First-principles data

According to rev-vdW-DF2//r²SCAN+rVV10, the reaction MoO2(acac)2 → MoO(acac)2* + O* (MoO2(acac)2 = bis(acetylacetonato)dioxomolybdenum) at a full inhibitor layer of acetic acid (bound by AcOH → C2H3O2* + ½ H2; 7.4 per nm²) on clean tungsten (110) surface (1.48 nm² of surface per supercell) (remark: not checked against measurements; from a constrained structure, not a true saddle; the inhibitors move aside, over an unknown barrier) has an ETS − E(separated reactants) of 4.16 eV, an activation barrier from the adsorbed state of 4.86 eV and a transition-state energy difference between the inhibited and uninhibited surfaces (inhibited − uninhibited, each at its best site) of 9.66 eV.

At the rev-vdW-DF2//r²SCAN+rVV10 level, the reaction C5H9O2* + H2O → tBuCOOH + OH* at a full inhibitor layer of pivalic acid (bound by tBuCOOH + OH* → C5H9O2* + H2O; 3.3 per nm²) on amorphous HfO2 surface with an OH density of 6.7 nm⁻² (1.19 nm² of surface per supercell) (remark: r2SCAN+rVV10 missed its lab check on layers' densities and losses; a higher saddle may lie on the way; one patch of a glass that a learned potential made) shows an ETS − E(separated reactants) of 0.21 eV.